First-principles data

Formula & System & Method & Mean net Bader charge of Al [e] & Mean net Bader charge of Hf [e] & Mean net Bader charge of O [e] \\
\hline
orthorhombic antipolar HfO$_{2}$ (space group No. 61, Pbca) containing aluminum on 6.25% of its cation sites and charge-balancing oxygen vacancies on 1.56% of its O sites & in-plane cell vectors of the polar phase's (001) plane scaled by +1% biaxial strain, own orientation of lowest energy, one special quasi-random Hf$_{30}$Al$_{2}$O$_{63}$ cell & r²SCAN+rVV10 & 2.60 & 2.73 & -1.38 \\